Computed values

## V2PdAu (P4/mmm), on the lattice of V2PdCu
HSEsol results
N(E) within ~0.2 eV of EF: 0.634 states/eV per atom
average Fermi velocity: 4.039 10⁵ m/s
G_VRH: 142.7 GPa
E_VRH: 377.6 GPa
single-crystal elastic constant C11: 462.3 GPa
single-crystal elastic constant C12: 377.7 GPa

## CoMn2Pb (#216)
DFT (LDA) results
N(E) within ~0.2 eV of EF: 1.333 states/eV per atom
average Fermi velocity: 2.081 10⁵ m/s
spin polarization near the Fermi level: -54.62 %
maximum local spin moment: 3.143 μB

## Hf5In2Sn (#139)
DFT (PBEsol) results
N(E) within ~0.2 eV of EF: 0.779 states/eV per atom

## Ag2PSbSr2 (#187), at 1 GPa
DFT (LDA) results
N(E) within ~0.2 eV of EF: 0.041 states/eV per atom

## BaMn2Pb2 (I4/mmm)
HSEsol results
N(E) within ~0.2 eV of EF: 0.171 states/eV per atom
maximum local spin moment: 4.386 μB

## rock-salt TaC (Fm-3m), +0.8% uniaxial strain along [110]
MGGAC results
N(E) within ~0.2 eV of EF: 0.294 states/eV per atom
average Fermi velocity: 10.20 10⁵ m/s

## BiNb2Ni (#11), +1% biaxial strain in the (010) plane, other dimensions held
AM05 results
N(E) within ~0.2 eV of EF: 0.866 states/eV per atom

## Ag2In3SnZr2 (#69)
HISS results
N(E) within ~0.2 eV of EF: 0.274 states/eV per atom

## CoCuPtTi (#47)
BLYP results
N(E) within ~0.2 eV of EF: 0.247 states/eV per atom
average Fermi velocity: 3.426 10⁵ m/s

## TiB (I41/amd)
AM05 results
N(E) within ~0.2 eV of EF: 0.561 states/eV per atom

## dinickel boride (#140), +2.25% shear strain between [001] and [100]
DFT (r2SCAN) results
N(E) within ~0.2 eV of EF: 0.584 states/eV per atom
energy difference ΔE with respect to the unstrained lattice: 1.312 meV/atom
shear stress τ: 2.213 GPa

## Pt7Zr (#225)
r2SCAN+rVV10 results
N(E) within ~0.2 eV of EF: 0.967 states/eV per atom

## Cu3Ga2Pt2 (#160), on the lattice of Pt2Cu3Al2
SOGGA11 results
N(E) within ~0.2 eV of EF: 0.402 states/eV per atom

## AuBiSn (#166)
hybrid DFT (HSE06) results
N(E) within ~0.2 eV of EF: 0.382 states/eV per atom

## Al4Au2Pd (#166)
N12 results
N(E) within ~0.2 eV of EF: 0.337 states/eV per atom

## Au2CuSn (P4/mmm)
DFT (PBEsol) results
N(E) within ~0.2 eV of EF: 0.314 states/eV per atom
average Fermi velocity: 10.12 10⁵ m/s
G_VRH: 18.31 GPa
E_VRH: 52.46 GPa
single-crystal elastic constant C11: 159.9 GPa
single-crystal elastic constant C12: 110.3 GPa